Task: estimate the AM05 result for CsRbHfCl6 [#216] (remark: doubtful: it includes the strain energy of another functional's geometry).
Answer: energy relative to the composition-weighted average of Rb2HfCl6 and Cs2HfCl6 in their R-3 forms 1.416 meV atom⁻¹